crystal & system & theory & remark & result \\
\hline
the gas-phase protolysis SiH(N(CH3)2)3 + N2H4 → SiH(N(CH3)2)2(NHNH2) + HN(CH3)2 & - & PBE0-D3(BJ)//ωB97X-D3(BJ) & - & H(products) − H(reactants) at 298 K 2.5 kJ mol⁻¹ \\
the gas-phase protolysis SiBr4 + HN(CH3)2 → SiBr3N(CH3)2 + HBr & - & PW6B95-D3(BJ)//ωB97X-D3(BJ) & - & H(products) − H(reactants) at 298 K 5.9 kJ mol⁻¹ \\
protolytic elimination of CH3OH from Hf(CH3O)4 + PH3 to form Hf(CH3O)3(PH2) in the gas phase & - & PW6B95-D3(BJ)//ωB97X-D3(BJ) & the same calculation in ωB97M-V missed its lab check on transition metals' reaction enthalpies & H(products) − H(reactants) at 298 K 108.9 kJ mol⁻¹ \\
gas-phase oxygen atom transfer reaction Mo(CH2CHCHCH2)2 + N2O → MoO(CH2CHCHCH2)2 + N2 & - & ωB97M-V//ωB97X-D3(BJ) & this method missed its lab check on transition metals' reaction enthalpies & H(products) − H(reactants) at 298 K -419.4 kJ mol⁻¹; reaction Gibbs free energy (T = 100 °C, p = 1 bar) -419.1 kJ mol⁻¹; reaction Gibbs free energy (T = 200 °C, p = 1 bar) -419.1 kJ mol⁻¹; reaction Gibbs free energy (T = 300 °C, p = 1 bar) -419.0 kJ mol⁻¹; reaction Gibbs free energy (T = 400 °C, p = 1 bar) -419.0 kJ mol⁻¹ \\
reaction IrCl3(g) + SiH3N(CH3)2(g) → Ir(N(CH3)2)Cl2(g) + SiH3Cl(g) (ligand exchange) & - & ωB97M-V//ωB97X-D3(BJ) & not checked against measurements; strong spin-orbit coupling is left out & H(products) − H(reactants) at 298 K -104.2 kJ mol⁻¹; reaction Gibbs free energy (T = 100 °C, p = 1 bar) -92.9 kJ mol⁻¹; reaction Gibbs free energy (T = 200 °C, p = 1 bar) -89.7 kJ mol⁻¹; reaction Gibbs free energy (T = 300 °C, p = 1 bar) -86.4 kJ mol⁻¹; reaction Gibbs free energy (T = 400 °C, p = 1 bar) -83.1 kJ mol⁻¹ \\
the gas-phase protolysis MoCl2I3 + HI → MoClI4 + HCl & - & PBE0-D3(BJ)//ωB97X-D3(BJ) & the same calculation in ωB97M-V missed its lab check on transition metals' reaction enthalpies & H(products) − H(reactants) at 298 K -12.3 kJ mol⁻¹ \\
homogeneous gas reaction CoCl2 + SiCl2 → Co(SiCl3)Cl (bond insertion) & - & ωB97M-V//ωB97X-D3(BJ) & this method missed its lab check on transition metals' reaction enthalpies; a ground state's spin is unsure & H(products) − H(reactants) at 298 K -86.9 kJ mol⁻¹; reaction Gibbs free energy (T = 100 °C, p = 1 bar) -29.5 kJ mol⁻¹; reaction Gibbs free energy (T = 200 °C, p = 1 bar) -13.4 kJ mol⁻¹; reaction Gibbs free energy (T = 300 °C, p = 1 bar) 2.6 kJ mol⁻¹; reaction Gibbs free energy (T = 400 °C, p = 1 bar) 18.5 kJ mol⁻¹ \\
gas-phase ligand exchange TiHCpCl2 + BH3 → TiH2CpCl + BH2Cl & - & ωB97M-V//ωB97X-D3(BJ) & not checked against measurements & H(products) − H(reactants) at 298 K 87.1 kJ mol⁻¹; reaction Gibbs free energy (T = 100 °C, p = 1 bar) 79.2 kJ mol⁻¹; reaction Gibbs free energy (T = 200 °C, p = 1 bar) 77.0 kJ mol⁻¹; reaction Gibbs free energy (T = 300 °C, p = 1 bar) 74.9 kJ mol⁻¹; reaction Gibbs free energy (T = 400 °C, p = 1 bar) 72.6 kJ mol⁻¹ \\
gas-phase ligand exchange AlF3 + Si(CH3)3(N(CH3)2) → Al(N(CH3)2)F2 + SiF(CH3)3 & - & PBE0-D3(BJ)//ωB97X-D3(BJ) & not checked against measurements & H(products) − H(reactants) at 298 K -18.4 kJ mol⁻¹ \\
protolytic elimination of HCl from SnCl3F + HF to form SnCl2F2 in the gas phase & - & r2SCAN-D4//ωB97X-D3(BJ) & - & H(products) − H(reactants) at 298 K 27.6 kJ mol⁻¹ \\
protolytic elimination of HCl from WHCl4 + H2 to form WH2Cl3 in the gas phase & - & CCSD(T)//ωB97X-D3(BJ) & the same calculation in ωB97M-V missed its lab check on transition metals' reaction enthalpies; a structure keeps a stray imaginary mode; strong spin-orbit coupling is left out & H(products) − H(reactants) at 298 K 59.6 kJ mol⁻¹ \\
protolytic elimination of HF from WF6 + HBr to form WBrF5 in the gas phase & - & ωB97M-V//ωB97X-D3(BJ) & this method missed its lab check on transition metals' reaction enthalpies & H(products) − H(reactants) at 298 K 51.2 kJ mol⁻¹; reaction Gibbs free energy (T = 100 °C, p = 1 bar) 47.1 kJ mol⁻¹; reaction Gibbs free energy (T = 200 °C, p = 1 bar) 46.1 kJ mol⁻¹; reaction Gibbs free energy (T = 300 °C, p = 1 bar) 45.1 kJ mol⁻¹; reaction Gibbs free energy (T = 400 °C, p = 1 bar) 44.0 kJ mol⁻¹ \\
protolytic elimination of HBr from Ti(OH)2Br2 + H2O to form Ti(OH)3Br in the gas phase & - & PBE0-D3(BJ)//ωB97X-D3(BJ) & the same calculation in ωB97M-V missed its lab check on transition metals' reaction enthalpies & H(products) − H(reactants) at 298 K 24.5 kJ mol⁻¹ \\
gas-phase silylation reaction RuCl4 + SiHCl3 → Ru(SiCl3)Cl3 + HCl & - & PW6B95-D3(BJ)//ωB97X-D3(BJ) & not checked against measurements; a ground state's spin is unsure & H(products) − H(reactants) at 298 K -46.5 kJ mol⁻¹ \\
oxidative addition CoCl2(g) + N2H4(g) → Co(NH2)2Cl2(g) & - & r2SCAN-D4//ωB97X-D3(BJ) & the same calculation in ωB97M-V missed its lab check on transition metals' reaction enthalpies; a ground state's spin is unsure & H(products) − H(reactants) at 298 K -48.2 kJ mol⁻¹ \\
the gas-phase oxidative addition Mo(EtCp)2 + Si2H6 → Mo(EtCp)2(SiH3)2 & - & PW6B95-D3(BJ)//ωB97X-D3(BJ) & the same calculation in ωB97M-V missed its lab check on transition metals' reaction enthalpies & H(products) − H(reactants) at 298 K -197.7 kJ mol⁻¹ \\
the gas-phase oxidative addition Rh(MeCp) + CH3OH → RhH(CH3O)(MeCp) & - & PW6B95-D3(BJ)//ωB97X-D3(BJ) & the same calculation in ωB97M-V missed its lab check on transition metals' reaction enthalpies & H(products) − H(reactants) at 298 K -105.5 kJ mol⁻¹ \\
the gas-phase protolysis TiHBr3 + H2 → TiH2Br2 + HBr & - & ωB97M-V//ωB97X-D3(BJ) & this method missed its lab check on transition metals' reaction enthalpies & H(products) − H(reactants) at 298 K 175.5 kJ mol⁻¹; reaction Gibbs free energy (T = 100 °C, p = 1 bar) 162.6 kJ mol⁻¹; reaction Gibbs free energy (T = 200 °C, p = 1 bar) 158.8 kJ mol⁻¹; reaction Gibbs free energy (T = 300 °C, p = 1 bar) 155.1 kJ mol⁻¹; reaction Gibbs free energy (T = 400 °C, p = 1 bar) 151.3 kJ mol⁻¹ \\
protolytic elimination of HCl from TiCl3F + HF to form TiCl2F2 in the gas phase & - & PBE0-D3(BJ)//ωB97X-D3(BJ) & the same calculation in ωB97M-V missed its lab check on transition metals' reaction enthalpies & H(products) − H(reactants) at 298 K -22.0 kJ mol⁻¹ \\
gas-phase reaction Ru(cyclo[CHCHCHCHN])(EtCp) + Si(NH2)4 → Ru(cyclo[CHCHCHCHN])(NH2) + Si(NH2)3(cyclo[C(CH2CH3)CHCHCHCH]) & second reactant: a molecular model of an amino group; surface modeled: silicon nitride & PBE0-D3(BJ)//ωB97X-D3(BJ) & not checked against measurements & H(products) − H(reactants) at 298 K 352.9 kJ mol⁻¹ \\
gas-phase oxygen transfer Ir(C2H4)(acac) + N2O → IrO(C2H4)(acac) + N2 & acac: acetylacetonate & PW6B95-D3(BJ)//ωB97X-D3(BJ) & the same calculation in ωB97M-V missed its lab check on transition metals' reaction enthalpies; strong spin-orbit coupling is left out & H(products) − H(reactants) at 298 K -255.5 kJ mol⁻¹ \\
the gas-phase protolysis Pt(CH3)3Cp + PH3 → Pt(CH3)2(PH2)Cp + CH4 & - & ωB97M-V//ωB97X-D3(BJ) & this method missed its lab check on transition metals' reaction enthalpies & H(products) − H(reactants) at 298 K -84.3 kJ mol⁻¹; reaction Gibbs free energy (T = 100 °C, p = 1 bar) -77.2 kJ mol⁻¹; reaction Gibbs free energy (T = 200 °C, p = 1 bar) -75.7 kJ mol⁻¹; reaction Gibbs free energy (T = 300 °C, p = 1 bar) -74.2 kJ mol⁻¹; reaction Gibbs free energy (T = 400 °C, p = 1 bar) -72.8 kJ mol⁻¹ \\
the gas-phase reaction cyclo[CH2CH2CHCHCHCHCHCH] → cyclo[CCHCH2CHCHCHCHCH] + H2 & - & RPBE//PBE0-D3(BJ) & not checked against measurements; a species has a lower, rearranged form & 298 K enthalpy of reaction 81.0 kJ mol⁻¹ \\
protolytic elimination of HCl from MoO2Cl2 + CH3SH to form MoO2(CH3S)Cl in the gas phase & - & PBE0-D3(BJ)//ωB97X-D3(BJ) & the same calculation in ωB97M-V missed its lab check on transition metals' reaction enthalpies & H(products) − H(reactants) at 298 K 14.8 kJ mol⁻¹ \\
gas-phase ligand exchange Ru(CH3)Cp(CO)2 + Al(CH3)3 → Ru(CH3)2(CO)2 + Al(CH3)2Cp & - & r2SCAN-D4//ωB97X-D3(BJ) & not checked against measurements & H(products) − H(reactants) at 298 K 191.5 kJ mol⁻¹ \\
vapor-phase ligand metathesis of GaF3 with SiCl4 giving GaClF2 and SiCl3F & - & PBE0-D3(BJ)//ωB97X-D3(BJ) & not checked against measurements & H(products) − H(reactants) at 298 K -82.7 kJ mol⁻¹ \\
gas-phase abstraction Rh(cod)Cp + F → Rh(cyclo[CH2CH2CHCHCH2CHCHCH])Cp + HF & cod: 1,5-cyclooctadiene & r2SCAN-D4//ωB97X-D3(BJ) & the same calculation in ωB97M-V missed its lab check on transition metals' reaction enthalpies & H(products) − H(reactants) at 298 K -203.4 kJ mol⁻¹ \\
gas-phase reaction Ir[MeC(NMe)2](CO)2 + H → Ir(CH3NC(CH2)NCH3)(CO)2 + H2 & Me-amd: N,N'-dimethylacetamidinate & r2SCAN-D4//ωB97X-D3(BJ) & the same calculation in ωB97M-V missed its lab check on transition metals' reaction enthalpies & H(products) − H(reactants) at 298 K -54.0 kJ mol⁻¹ \\
gas-phase reaction Sc(N(CH3)2)3 + HBr → Sc(N(CH3)2)2Br + HN(CH3)2 & - & PBE0-D3(BJ)//ωB97X-D3(BJ) & the same calculation in ωB97M-V missed its lab check on transition metals' reaction enthalpies & H(products) − H(reactants) at 298 K -134.4 kJ mol⁻¹ \\
SiCl(CH2)(CH3)2 + H2O abstraction channel of the gas-phase SiCl(CH3)3 + OH reaction & - & ωB97M-V//ωB97X-D3(BJ) & - & H(products) − H(reactants) at 298 K -63.3 kJ mol⁻¹; reaction Gibbs free energy (T = 100 °C, p = 1 bar) -71.8 kJ mol⁻¹; reaction Gibbs free energy (T = 200 °C, p = 1 bar) -74.0 kJ mol⁻¹; reaction Gibbs free energy (T = 300 °C, p = 1 bar) -76.1 kJ mol⁻¹; reaction Gibbs free energy (T = 400 °C, p = 1 bar) -78.2 kJ mol⁻¹ \\
gas-phase reaction MoCp2 + Si(OH)(NH2)3 → MoH(OSi(NH2)3)Cp2 & second reactant: a molecular model of a silanol on nitride; surface modeled: silicon nitride & ωB97M-V//ωB97X-D3(BJ) & not checked against measurements & H(products) − H(reactants) at 298 K -85.3 kJ mol⁻¹; reaction Gibbs free energy (T = 100 °C, p = 1 bar) -6.9 kJ mol⁻¹; reaction Gibbs free energy (T = 200 °C, p = 1 bar) 14.4 kJ mol⁻¹; reaction Gibbs free energy (T = 300 °C, p = 1 bar) 35.7 kJ mol⁻¹; reaction Gibbs free energy (T = 400 °C, p = 1 bar) 56.9 kJ mol⁻¹ \\
protolytic elimination of CH4 from Ta(CH3)3Cl2 + PH3 to form Ta(CH3)2(PH2)Cl2 in the gas phase & - & r2SCAN-D4//ωB97X-D3(BJ) & the same calculation in ωB97M-V missed its lab check on transition metals' reaction enthalpies & H(products) − H(reactants) at 298 K -48.9 kJ mol⁻¹ \\